Computed values

| crystal | symmetry | method | formation energy [eV atom⁻¹] | experimental value |
|---|---|---|---|---|
| Ruddlesden–Popper Ba<sub>3</sub>Zr<sub>2</sub>O<sub>7</sub> | - | B3LYP | -3.47 | - |
| Ti<sub>2</sub>SnO<sub>6</sub> | P-31m | DFT-HSE06 | -2.64 | - |
| Mn<sub>5</sub>Ga<sub>2</sub>Si | I4/mmm | DFT-r2SCAN | -0.21 | - |
| RbBa<sub>2</sub>IrO<sub>6</sub> | P2<sub>1</sub>/c | DFT-r2SCAN | -1.86 | - |
| MgInF<sub>5</sub> | C2/c | DFT-r2SCAN | -3.24 | - |
| YAP (YAlO<sub>3</sub>) | - | r²SCAN0 | -3.71 | formation enthalpy -1813.4 kJ/mol (perovskite, 298 K) |
| pilsenite (Bi<sub>4</sub>Te<sub>3</sub>) | - | r²SCAN+rVV10 | -0.20 | - |
| V<sub>3</sub>Si | P4<sub>2</sub>/n | DFT-r2SCAN | -0.38 | V3Si (Pm-3n): formation enthalpy -150.62 kJ/mol (298 K) |